Compound & Space group & Method & Cell volume per atom [Å³ per atom] \\
\hline
HgInGaSe4 & C2 & DFT-PBEsol & 26.5 \\